## H-covered Si(110) with one H adsorbed on each first-layer Si atom, recoil ejection of SiH from the surface, kick 50° from the outward normal at a random open azimuth to the group SiH as a whole, which has 3 Si-Si bonds to the surface and whose Si lies 1.22 Å below the highest atom, 1.25 nm² cell at 0 K
DFT-r2SCAN results
mean length of its Si-Si bonds to the surface (before the kick): 2.34 Å
Si-H bond length within the group (before the kick): 1.49 Å
total Bader charge of the group before recoil: -0.07 e